## amorphous multicomponent oxide with In, Ga and Zn cations in a mole ratio of 2:1:3, In atom (bonded to 5 O; to 6 O without the defect; 3.71 Å from the defect) at an O vacancy holding one H (charge +1; as H on metal; the missing O was bonded to 1 In and 2 Zn; nearest metals Zn at 2.0 Å, Zn at 2.2 Å, In at 2.5 Å, Zn at 3.0 Å and In at 3.1 Å)
LAK on r2SCAN geometries results
remark: such values missed their lab check, which had only other elements; a learned potential made the glass
QCC C_Q for In-115: -181 MHz

## gas-phase Rh(CO)4 fragmentation yielding Rh(CO)3 and CO
r2SCAN-D4//ωB97X-D3(BJ) results
remark: not checked against measurements
BDE(0 K): 1.19 eV

## a 4-atom Ru cluster on bare α-Al2O3(0001), lowest form found, unreacted with the surface
HSE06+D3(BJ)//r2SCAN+rVV10 results
remark: the same calculation in r2SCAN+rVV10 missed its lab check; the program warned about an electronic state; the flat form isn't level
energy gain per atom on clustering of isolated adatoms (positive if clustering is favourable): 1.76 eV
E_bind per atom, free-atom reference (positive = stable): 3.40 eV
fragmentation energy, N → 2 + 2 atoms, both fragments adsorbed: 3.22 eV

## monoanion [MoO3(C2H4NO2)(C2H5NO2)]⁻ in water solution, distorted octahedral, singlet, ligand bound by 1 amine N and 2 carboxyl O, protonated at amine N; ligand, in any protonation state: glycinate
ωB97M-V/SMD//B3LYP-D4 with no outer waters results
partial charge on Mo from IAO population analysis: 1.79 e
total IAO charge on coordinated C2H4NO2: -0.53 e
total IAO charge on coordinated C2H5NO2: 0.04 e
mean intrinsic atomic orbital (IAO) charge per oxo group: -0.77 e
q_IAO(most positive H): 0.379 e

## fluorinated m-ZrO2(-111), F areal density 18.0 × 10¹⁴ cm⁻², reaction Zr(hfac)* + F* + Hhfac(g) → Zr(hfac)2* + HF(g) at a top Zr atom (originally bonded to already come out onto the surface, 6.4 Å from its site, and has 6 F), in a rebuilt form of the surface, 1.33 nm² cell
ωB97M-V//r2SCAN+rVV10 results
remark: not checked against measurements; crowded by its periodic images; the surface has many rebuilt forms, and lower ones may exist; the surface is metastable, as it has a lower form
ligand uptake energy (negative = exothermic): -0.63 eV

## gas-phase proton-transfer reaction MoF5 + HCl → MoClF4 + HF
transition-state theory with Eckart tunneling on r2SCAN-D4//ωB97X-D3(BJ) results
remark: the same calculation in ωB97M-V missed its lab check on rates
log₁₀ of the second-order rate constant (cm³ molecule⁻¹ s⁻¹) in the infinite-pressure limit at 100 °C: -12.6
log₁₀ of the second-order rate constant (cm³ molecule⁻¹ s⁻¹) in the infinite-pressure limit at 200 °C: -12.8
log₁₀ of the second-order rate constant (cm³ molecule⁻¹ s⁻¹) in the infinite-pressure limit at 300 °C: -12.8
log₁₀ of the second-order rate constant (cm³ molecule⁻¹ s⁻¹) in the infinite-pressure limit at 400 °C: -12.9

## splitting of Ir(CO)3* into co-products Ir(CO)2* and CO* on the (211) face of iridium
r2SCAN+rVV10//rev-vdW-DF2 results
remark: the same calculation in rev-vdW-DF2 missed its lab check
reaction barrier measured from the adsorbed reactant: 0.09 eV

## AlH(CH3)(ads) → AlH(ads) + CH3(ads) on mixed-terminated (Al/Ir) IrAl(110)
rev-vdW-DF2 results
remark: this method missed its lab check; a bond is so stretched that an adsorbate may be little more than its pieces; the barrier may be far too high, as the path may not begin at the reactant's lowest pose; an earlier saddle may be higher
reaction barrier measured from the adsorbed reactant: 1.44 eV

## cluster of 2 Mo atoms on α-cristobalite SiO2(101) terminated by 2.4 OSi(CH3)3 and 2.4 OH groups per square nanometer, unreacted with the surface
HSE06+D3(BJ)//r2SCAN+rVV10 results
remark: the same calculation in r2SCAN+rVV10 missed its lab check; an atom lies within the surface; may include a change of the surface itself; rests on an intact structure that is metastable against reacting with the surface
energy of the heaped or upright form less the flat-lying form: -0.11 eV

## scandium trialuminide, open [11-2] step on the (111) surface, L12 structure, unreconstructed, one layer high, from the vicinal (132) surface with terraces 5.8 Å wide, second lowest-energy edge termination in PBEsol at midway chemical potentials, whose least coordinated atom is Al with 6 neighbours, with 0.33 fewer Sc atoms per period than the crystal and its terraces would have
r2SCAN+rVV10 on rescaled PBEsol geometries results
remark: this method missed its lab check
step energy per repeat unit at the midpoint of the pure-element chemical potential limits: 1645 meV
step line energy at the midpoint of the chemical potential range bounded by the pure elements: 164.6 meV/Å
step energy per repeat unit under Al-rich conditions (Δμ_Al = 0 relative to elemental Al): 1319 meV
step energy per repeat unit under Sc-rich conditions (Δμ_Sc = 0 relative to elemental Sc): 1970 meV

## filled skutterudite BaRu4Sb12, r2SCAN structure
LAK + Boltzmann transport with a constant mean free path results
remark: not checked against measurements
orbital MR (B ⊥ I, Bλ = 100 T nm, three-axis average): 3.1 %
orbital MR (B ⊥ I, Bλ = 1000 T nm, three-axis average): 68 %
ordinary (orbital) longitudinal magnetoresistance averaged over three axes at a field–mean-free-path product of 100 T nm: 1.2 %
ordinary (orbital) longitudinal magnetoresistance averaged over three axes at a field–mean-free-path product of 1000 T nm: 15 %

## monoclinic hafnium oxide [#14], Fe substitutional on Hf, charge +2, spin 3, about C1 symmetry
r2SCAN on HSE06 geometries results
remark: a lower, rearranged state exists
total spin population on the Fe atoms: 3.44 electrons
total spin population on the Hf atoms: -0.03 electrons
total spin population on the O atoms: 2.60 electrons

## a-InZnO (In:Zn = 1:3), Zn atom (bonded to 4 O; 3.60 Å from the defect) at interstitial H (charge -1; as H on metal; nearest metals Zn at 1.7 Å, Zn at 1.7 Å, Zn at 2.6 Å, Zn at 2.6 Å and Zn at 2.7 Å)
HSE06 on r2SCAN geometries results
remark: such values missed their lab check; a learned potential made the glass; usually not the lowest form at this charge
electric quadrupole interaction constant C_Q(⁶⁷Zn): -13.3 MHz

## clean platinum (111) surface, reaction HfCp2Cl2 → C10H9Cl2Hf* + H* (by C-H scission; HfCp2Cl2 = dichlorobis(cyclopentadienyl)hafnium), 1.07 nm² cell
optB88-vdW//r2SCAN+rVV10 results
remark: r2SCAN+rVV10 missed its lab check on barriers; a lower path may exist; a lower, reacted state exists; its electronic state is in doubt
activation barrier from the adsorbed state: 0.61 eV

## two-atom system of uncharged N and Tc in free space, lowest electronic state found, relative to the separate atoms
scalar-relativistic Hartree-Fock results
remark: not checked against measurements
V(r = 0.45 Å): 838.4 eV
V(r = 0.5 Å): 623.4 eV
V(r = 0.6 Å): 355.1 eV
V(r = 0.7 Å): 200.5 eV
V(r = 0.8 Å): 110.8 eV
V(r = 0.9 Å): 60.96 eV

## attack of HF in water that breaks the Si-Si bond of SiH(GeH3)(SiH3)-SiH3 (a model cluster for SiGe), 3 further explicit waters, etchant at 1 mol/L, associative path
PBE0-D3(BJ)/SMD//B3LYP-D4 results
remark: this method missed its lab check
relative Gibbs energy of the pre-reactive complex (25 °C, separated reactants as zero): 28.8 kJ/mol
ΔG of the adduct intermediate with respect to the separate reactants at 25 °C: 84.5 kJ/mol
ΔG(separated reactants → TS2) at 25 °C (H transfer with Si–Si bond breaking): 127.0 kJ/mol
G_rel of the product complex (25 °C, reference: infinitely separated reactants): -7.4 kJ/mol

## indium arsenide, S substitutional on As, charge +1, no free-carrier scattering, 1e20 defects/cm³
PBEsol (partly with r2SCAN force constants) + T-matrix and Boltzmann transport results
remark: the same calculation in r2SCAN missed its lab check on dopants that give free carriers; the host's gap nearly or wholly closes in this functional
average phonon-defect relaxation rate 1/τ at 0.5 THz, mass mismatch only: 0.010 ns⁻¹
average phonon-defect relaxation rate 1/τ at 1 THz, mass mismatch only: 0.26 ns⁻¹
average phonon-defect relaxation rate 1/τ at 1.5 THz, mass mismatch only: 4.0 ns⁻¹
average phonon-defect relaxation rate 1/τ at 2 THz, mass mismatch only: 4.1 ns⁻¹

## W in place of Ti at the 180° domain wall on (100) in tetragonal PbTiO3, with a and b clamped to SrTiO3, charge +2, defect at (0.5, 0.5, 0.5) of the non-polar parent's cell, one defect per 65 Å² of wall
LDA on r2SCAN+rVV10 geometries results
remark: not checked against measurements; uncorrected for its images' field, which can attract the wall
E_bind (defect–wall, positive when attractive): 0.042 eV
magnitude of the defect energy difference between the two domains: 0.003 eV

## gadolinium-doped ZrO2, monoclinic P21/c polymorph, 6.25% cation-site substitution, 1.56% of O sites vacant as compensation, clamped to the polar phase's (001) plane at -1% biaxial strain, in its own lowest orientation, one quasi-random Zr30Gd2O63 cell
HSE06 on r2SCAN+rVV10 geometries results
remark: not checked against measurements
energy referenced to the polar Pca21 film: -35.1 meV per formula unit

## CaPdSi [#14], r2SCAN structure, axes b < a < c
r2SCAN + SOC + Boltzmann transport with a constant mean free path results
remark: not checked against measurements
orbital MR (B ⊥ I, Bλ = 100 T nm, three-axis average): 1.9 %
orbital MR (B ⊥ I, Bλ = 1000 T nm, three-axis average): 52 %
ordinary (orbital) longitudinal magnetoresistance averaged over three axes at a field–mean-free-path product of 100 T nm: 0.81 %
ordinary (orbital) longitudinal magnetoresistance averaged over three axes at a field–mean-free-path product of 1000 T nm: 18 %

## gaseous Zr(OEt)4
PBE0-D3(BJ) results
permanent dipole moment: 0.06 D
E(HOMO): -7.40 eV
theoretical energy difference between the LUMO and the HOMO: 7.14 eV
E_ZPE: 734.0 kJ/mol
S° at T = 298 K: 624 J/(mol K)
harmonic wavenumber of the strongest infrared band: 1201 cm^-1

## coherent interface of Al(111) with Ti-terminated TiN(111), matched at 1:1 surface cells, rotated by 0°, TiN strained by -5.6% and -5.6%
r2SCAN results
remark: an idealized interface; the partner is strained, as a thick film wouldn't be
lowest formation energy of an interfacial Al vacancy (against bulk Al): 0.65 eV
lowest formation energy of an interfacial Al interstitial (against bulk Al): 3.43 eV

## splitting of Mo(PF3)4* into co-products Mo(PF3)3* and PF3* on the (110) face of molybdenum
r2SCAN+rVV10//rev-vdW-DF2 results
remark: this method puts whole depositions too far uphill
surface reaction energy ΔE, each adsorbate in its own cell: -0.75 eV

## solid Hf2(C6H18N4Si)2(NMe2)4 (C6H18N4Si has SMILES CN(C)[Si]([N-2])(N(C)C)N(C)C), molecular crystal, space group P21/c, 2 formula units per primitive cell
rev-vdW-DF2 results
mass density: 1.778 g/cm3
unique-axis lattice constant: 13.812 Å
lowest zone-center optical phonon frequency: 25 cm^-1

## monoclinic gallium oxide, Ge substitutional on Ga paired with a H interstitial, in its lowest form at each charge
HSE06 results
remark: not checked against measurements
P_min (q = 0), lowest principal value of the elastic dipole tensor P_ij (P > 0 for expansion): -1.1 eV
intermediate eigenvalue of the elastic dipole tensor in charge state 0 (positive for lattice expansion): 5.0 eV
largest principal value of the elastic dipole tensor in charge state 0 (positive for lattice expansion): 7.4 eV

## a-InZnO (In:Zn = 1:1), O atom (neighbours In at 2.10 Å (which has 6 O), In at 2.12 Å (4 O), In at 2.18 Å (6 O); 3.3 Å from the defect) at an O vacancy (charge +1; the missing O was bonded to 2 In and 2 Zn; nearest metals Zn at 1.9 Å, In at 2.0 Å, In at 2.1 Å, Zn at 2.3 Å and Zn at 3.1 Å)
LAK on r2SCAN geometries results
remark: a learned potential made the glass; it may ionize in a larger cell; this form is never the stable one in HSE06
s-channel spin population in the atom's projector augmented-wave sphere: 0.004 electrons
p-orbital spin population in the atom's PAW sphere: 0.053 electrons

## amorphous Si44N62H26 (a model of SiN:H at 20 at.% H concentration), one NH3 molecule, at one cell's lowest site, centred 0.93 Å from the nearest atom of the undisturbed glass, closest contact N to H 1.89 Å
r2SCAN+rVV10 results
remark: not checked against measurements; the glass is a bond-switching model; for the intact gas, which may also react with the glass; counted from a lower form of the glass
solution energy E_sol (gas-phase reference, negative = bound): -0.62 eV
vibrational zero-point contribution to the solution energy E_sol: 0.09 eV

## 4H-silicon carbide, P substitutional on Si paired with a H interstitial, 4H polytype, charge 0, on the Si site with 4 C at 1.89 to 1.90 Å, atom: P with 1 H at 1.58 Å and 4 C at 1.84 to 1.98 Å, part of the defect
HSE06 ΔSCF on r2SCAN geometries results
remark: such values missed their lab check, which had only other elements
P 2p binding energy minus that of phosphorus substituting for silicon in charge state +1: -0.82 eV

## acid dissociation C3H8NO2⁺ ⇌ C3H7NO2 + H⁺ in water, ligand, in any protonation state: β-alaninate
ωB97M-V/C-PCM//B3LYP-D4 with no outer waters and a literature proton hydration energy results
remark: the same calculation in ωB97M-V/SMD missed its lab check
pKa value at 25 °C: 4.2

## reaction H2* → 2 H* on Ni/Si-terminated NiSi(111) precovered with 10.4 Si per nm², 1.16 nm² cell
r2SCAN+rVV10//rev-vdW-DF2 results
remark: not checked against measurements
surface reaction energy ΔE, each adsorbate in its own cell: -1.69 eV

## short-circuited NbN(111)/wz-Al0.67Sc0.33N(0001)/NbN(111) heterostructure with each electrode terminated by its Nb plane, 8 cation planes thick, ordered alloy with zigzag chains of the rarer cation, rock-salt NbN strained to fit the film, abrupt single-domain model
PBEsol with a finer k-mesh on r2SCAN+rVV10 geometries results
remark: the same calculation in r2SCAN+rVV10 missed its lab check; the electrode is strained by up to 5.0%; a band edge may be pinned at the Fermi level; includes any change in the interface's bonding
Δφ_Bn on switching P from pointing toward the electrode to pointing away from it: 0.57 eV

## AlN(10-10) (clean surface), N atom (in C2H6N; bonded to 2 C, and to Al of the surface) of the adsorbed product of the step SiMe3(NMe2) → SiMe3* + NMe2*, coverage 1.08 per nm²
r2SCAN on r2SCAN+rVV10 geometries results
remark: the product may have lower forms
Bader atomic charge q(N) in the electronic ground state: -1.48 e
Bader charge of N with the core hole (hole charge included): -1.30 e
Bader electron gain ΔN of the adsorbate in response to core ionization (overestimates the transferred charge): 0.16